We ran MACE-MPA-0 (machine-learned potential) on AgSb3Te4 (space group I4/mmm) and found that its elastic stiffness coefficient c44 is 9.44 GPa, its VRH Poisson's ratio is 0.318, its longitudinal wave speed c_L in a polycrystal is 3.135 km s⁻¹, its speed of sound (shear waves, polycrystal) is 1.619 km s⁻¹ and its θ_D from elastic constants is 172.8 K.

We ran MACE-MPA-0 (machine-learned potential) on Mo-site Mn (next to 2 Mo and 6 Ta) in Mo2Ta (space group P-3m1) (substituted fraction x = 1/24) and found that its energy of substitution is 0.21 eV.

We ran BEEF-vdW on Ba-site Na (20-fold site) in β-K2SO4-type dibarium silicate (substituted fraction x = 1/8) and found that its energy of substitution is 4.55 eV.

We ran PET-OMat-S (machine-learned potential) on a neutral Pd-site vacancy (next to 2 Fe, 8 Pd and 2 Ti) in Pd12FeTi3 (space group P-6m2) (48-atom cell, chemical potentials of the pure elements) and found that its defect formation energy is 1.87 eV.

When the (110) surface of Y3Ru2Zn (space group P4/mmm) (9.6 Å film) is calculated with PBEsol, the WF is 3.60 eV.

When a neutral Zr self-interstitial in ZrHf2S4Se2 (space group P-3m1) (36-atom supercell) is calculated with OFR2 (remark: doubtful), the total spin moment m_s of the cell is 0.440 μ_B and the maximum local spin moment is 0.041 μ_B.

When Pt-site Au (site 2 of 3) in Pt2BaP3 (space group P21/c) (substituted fraction x = 1/8) is calculated with r2SCAN, the calculated E_LUMO − E_HOMO is 0.000 eV.

We ran MS1 on YCuSi (space group P4/nmm) and found that its density of states N(E) averaged over approximately E_F ± 0.4 eV is 0.347 states/eV per atom.

When an ultrathin sheet of SnTiHfS6 (space group Cm) (1 monolayer) is calculated with rVV10, the electron effective mass is 0.65 mₑ.

We ran TASK on the (100) surface of YNi4Sb2 (space group P42/mnm) (11.1 Å film) and found that its density of states N(E) averaged over approximately E_F ± 0.2 eV is 0.803 states/eV per atom.

When neutral interstitial N in Al2Fe6B (space group P-62m) (27-atom cell, chemical potentials of the pure elements) is calculated with PBEsol, the defect formation energy is 0.00 eV.

When a neutral C-site vacancy in Ge8SiC (space group Imm2) (50-atom supercell) is calculated with HISS, the density of states N(E) averaged over approximately E_F ± 0.4 eV is 0.117 states/eV per atom.

We ran PBEsol on neutral antisite Ga on the Ca sublattice in Ga2Pt2Ca (space group P4/nmm) (30-atom supercell) and found that its density of states N(E) averaged over approximately E_F ± 0.4 eV is 0.377 states/eV per atom.

We ran HSE06 on a neutral Hf-site vacancy (site 2 of 3) in Hf5YN6 (space group C2/m) (36-atom cell, chemical potentials of the pure elements) (remark: doubtful: it includes the strain energy of another functional's geometry) and found that its defect formation energy is 1.62 eV.

When the PdNb(100) surface (space group C2/m) (9.1 Å thick film) is calculated with LDA, the density of states N(E) averaged over approximately E_F ± 0.2 eV is 1.001 states/eV per atom.

We ran HSE06 on neutral interstitial F in Si9C (space group I-4) (Si-rich case, periodic cell with 30 atoms) (remark: doubtful: it includes the strain energy of another functional's geometry) and found that its defect formation energy is -1.37 eV.

We ran r²SCAN+SOC on a neutral Pt-site vacancy (7-fold site) in Cu2Pt7Ba3 (space group R-3m) (36-atom supercell) and found that its density of states N(E) averaged over approximately E_F ± 0.4 eV is 0.422 states/eV per atom.

We ran HISS on the gamma-CuTi-type AgTi(101) surface (8.1 Å thick film) (remark: doubtful: it includes the strain energy of another functional's geometry) and found that its E_surf is 1.91 J/m^2.

We ran r²SCAN+SOC on the Ru4Nb3Ta(110) surface (space group P4/mmm) (10.7 Å thick film) and found that its density of states N(E) averaged over approximately E_F ± 0.2 eV is 0.910 states/eV per atom.

We ran PET-OMAD-S (machine-learned potential) on Ga3Cu3Pd (space group P63/m) and found that its atomic volume is 13.3 Å³/atom.

When tetragonal Heusler Rh2MnSb is calculated with PBEsol, the lowest optical phonon frequency at Γ (imaginary shown as negative) is 100.5 cm⁻¹.

We ran LDA on Ca-site Y in rubidium calcium hydride (RbCaH3) (space group Pm-3m) (7.14% Y substitution) (remark: doubtful) and found that its total spin moment m_s of the cell is 0.214 μ_B and its maximum local spin moment is 0.116 μ_B.

When the Pt5Rh2Mo2(100) surface (space group C2/m) (12.4 Å thick film) is calculated with HSE06, the density of states N(E) averaged over approximately E_F ± 0.2 eV is 0.643 states/eV per atom.

We ran HSE06 on the (001) surface of Y5GeTe4 (space group I4/m) (12.0 Å film) (remark: doubtful: it includes the strain energy of another functional's geometry) and found that its E_surf is 0.46 J/m^2.

When a neutral Hf-on-Ta antisite in Hf2TiTaN (space group P4/mmm) (30-atom cell) is calculated with vdW-DF, the density of states N(E) averaged over approximately E_F ± 0.4 eV is 0.772 states/eV per atom.

We ran r2SCAN on the (010) surface of InAlN2 (space group Pna21) (10.0 Å film) and found that its E_vac − E_CBM is 4.02 eV.

When the (110) surface of CaLa5 (space group P4/mmm) (5.1 Å film) is calculated with HSE06, the WF is 2.67 eV.

When Zn5S3Se2 (space group Immm) is calculated with PBEsol, the atomic volume is 16.8 Å³/atom.

When Pt3AlCu2Ti4 (space group Amm2) is calculated with EAM (force field), the speed of sound (shear waves, polycrystal) is 1.878 km s⁻¹ and the θ_D from elastic constants is 254.4 K.

When an ultrathin sheet of PtTaS2Se2 is calculated with r2SCAN (remark: doubtful), the WF is 4.82 eV.

We ran PBEsol on O-site N (site 3 of 4) in Ti6O7 (space group C2/m) (substituted fraction x = 1/14) and found that its density of states N(E) averaged over approximately E_F ± 0.4 eV is 0.391 states/eV per atom.

We ran PET-OMat-S (machine-learned potential) on the (110) surface plane of praseodymium chromate(V) (PrCrO4) (space group I41/amd) (5.1 Å thick film) and found that its E_surf is 0.57 J/m^2.